Simulation summary

crystal	symmetry	system	theory	result
orthorhombic manganese dioxide	Pnnm, orthorhombic	(001) in-plane biaxial strain of +1.5%, no out-of-plane cell relaxation	GGA-PBEsol	mean distance to the nearest neighbour 1.877 Å; shortest distance from Mn to its first shell of neighbours 1.877 Å; longest distance from Mn to its first shell of neighbours 1.907 Å
trigonal Ca3Mg2Au2P4	P-3m1, trigonal	shear strain of +2.4% between the [0001] and [1-100] directions	r²SCAN	mean distance to the nearest neighbour 2.650 Å; shortest distance from P to its first shell of neighbours 2.449 Å; longest distance from P to its first shell of neighbours 3.050 Å
monoclinic Li2CoCrO4	C2/m, monoclinic	uniaxial strain ∥ [001]: +1.5%, transverse dimensions constant	GGA-PBEsol	mean distance to the nearest neighbour 1.967 Å; shortest distance from O to its first shell of neighbours 1.925 Å; longest distance from O to its first shell of neighbours 2.189 Å
tetragonal FePdSb	P4/nmm, tetragonal	udud magnetic order	GGA-PBEsol	mean distance to the nearest neighbour 2.694 Å
orthorhombic Nb2PtPd3	Pmm2, orthorhombic	(100) in-plane biaxial strain of +1.5%, no out-of-plane cell relaxation	r²SCAN	mean distance to the nearest neighbour 2.818 Å; shortest distance from Pt to its first shell of neighbours 2.814 Å; longest distance from Pt to its first shell of neighbours 2.876 Å
cubic LiCu2F4	Fd-3m, cubic	lattice parameters set to LiAg2F4 values	r²SCAN	mean distance to the nearest neighbour 2.162 Å; mean distance from the Cu site to its 6 nearest neighbours 2.186 Å
tetragonal TaCo2Ni	I-4m2, tetragonal	shear strain of +1.5% between the [100] and [001] directions	r²SCAN	mean distance to the nearest neighbour 2.560 Å; shortest distance from Ta to its first shell of neighbours 2.563 Å; longest distance from Ta to its first shell of neighbours 2.599 Å
tetragonal MgScAg2	P4/mmm, tetragonal	lattice parameters set to MgYAg2 values	r²SCAN	mean distance to the nearest neighbour 3.001 Å; mean distance from the Sc site to its 14 nearest neighbours 3.199 Å
trigonal AlBNAs	P3m1, trigonal	lattice parameters set to AlBNP values	r²SCAN+rVV10	mean distance to the nearest neighbour 1.816 Å; mean distance from the As site to its first shell of neighbours 2.004 Å
trigonal VTi2Pt2S10	P-3m1, trigonal	lattice parameters set to VSn2Pt2S10 values	r²SCAN+D3(BJ)	mean distance to the nearest neighbour 2.424 Å; mean distance from the Ti site to its 6 nearest neighbours 2.455 Å
tetragonal Co4Cu3	I4/mmm, tetragonal	lattice parameters set to Co4Pd3 values	GGA-PBEsol	mean distance to the nearest neighbour 2.505 Å; mean distance from the Cu site to its 12 nearest neighbours 2.639 Å
monoclinic Sr2UCu2S5	C2/m, monoclinic	shear strain of +1.5% between the [001] and [010] directions	GGA-PBEsol	mean distance to the nearest neighbour 2.454 Å; shortest distance from Sr to its first shell of neighbours 2.914 Å; longest distance from Sr to its first shell of neighbours 3.571 Å
trigonal AgCuF6	P312, trigonal	shear strain of +2.4% between the [1-100] and [0001] directions	r²SCAN	mean distance to the nearest neighbour 1.901 Å; shortest distance from Cu to its first shell of neighbours 1.878 Å; longest distance from Cu to its first shell of neighbours 1.888 Å
KCaNb2O6	Cmmm	+4.5% shear strain between [010] and [001]	r²SCAN	mean distance to the nearest neighbour 2.127 Å; shortest distance from Ca to its first shell of neighbours 2.604 Å; longest distance from Ca to its first shell of neighbours 3.030 Å
β-CuCNS	P63mc, hexagonal	uniaxial strain ∥ [1-100]: -2.4%, transverse dimensions constant	GGA-PBEsol	mean distance to the nearest neighbour 1.466 Å; shortest distance from N to its first shell of neighbours 1.174 Å; longest distance from N to its first shell of neighbours 1.174 Å
SnSi3S8	C2	on the lattice of SnSi3Se8	HSE	mean distance to the nearest neighbour 2.175 Å; mean distance from the S site to its 2 nearest neighbours 2.229 Å